DFT results

orthorhombic Sb2O2S (No. 58)
functional: DFT (PBEsol)
V/N: 16.3 A^3/atom